## cubic yttrium(III) oxide in Ia3̄, #206, H interstitial neighboring interstitial O, charge 0, spin 1/2, about C1 symmetry, nucleus: Y with 7 O at 2.25 to 2.47 Å, 2.47 Å from the atom with the most spin
HSE06 hybrid DFT results
remark: this charge is never the stable one; the isotropic part lacks core polarization
⁸⁹Y principal hyperfine coupling constant (smallest in magnitude): 0.34 MHz
yttrium-89 principal hyperfine coupling of intermediate magnitude: 0.40 MHz
⁸⁹Y hyperfine A-tensor eigenvalue of largest magnitude: -4.15 MHz